Calculated properties

1. marcasite-type RuP$_{2}$: GGA-PBE (remark: without LO-TO splitting) top zone-centre optical mode 494 cm^-1
2. BaSrH4 (P4/mmm): DFT-LDA (remark: without LO-TO splitting) top zone-centre optical mode 980 cm^-1
3. rhombohedral SnSi$_{4}$C$_{5}$ (No. 160): PET-OMat-S (machine-learned potential) (remark: without LO-TO splitting) top zone-centre optical mode 911 cm^-1
4. LaI$_{2}$, nanosheet: r2SCAN meta-GGA (remark: without LO-TO splitting) top zone-centre optical mode 131 cm^-1